Computed values

Formula & Case & Theory & Remark & log10 of the rate constant in s⁻¹ from the adsorbed state at 300 °C & log10 of the rate constant in s⁻¹ from the adsorbed state at 400 °C \\
\hline
α-cristobalite SiO2(101) with 4.9 single silanols per nm² & reaction O-H* + VOCl3 → O-VCl3(OH)* (addition across a double bond), 1.63 nm² cell & transition-state theory on r2SCAN+rVV10 & not checked against measurements; a lower path may exist & 3.7 & 4.9 \\